| Crystal | Theory | Result |
|---|---|---|
| Fd-3m La2Hf2O7(110) on P-43m Cu3VS4(110) | r²SCAN+rVV10 with HSE06 band edges | valence band discontinuity ΔE$_{v}$ (positive if higher in La$_{2}$Hf$_{2}$O$_{7}$) -2.22 eV; conduction band discontinuity ΔE$_{c}$ (positive if higher in La$_{2}$Hf$_{2}$O$_{7}$) 1.68 eV |
| Cmcm SrSn(111) on Pm-3m TiIr3(110) | r²SCAN+rVV10 | separation work 3.06 J/m^2; shortest interatomic distance across the interface 2.61 Å; work function of SrSn minus that of TiIr$_{3}$ -1.30 eV |
| CeO$_{2}$(110)/Sb$_{2}$S$_{3}$(100) | r²SCAN+rVV10 | separation work 0.45 J/m^2; shortest interatomic distance across the interface 2.27 Å; interfacial dipole energy -1.39 eV |
| Fm-3m MgSe(100) on I-42d AgAlSe2(101) | r²SCAN+rVV10 with HSE06 band edges | valence band discontinuity ΔE$_{v}$ (positive if higher in MgSe) 0.10 eV; conduction band discontinuity ΔE$_{c}$ (positive if higher in MgSe) 0.32 eV |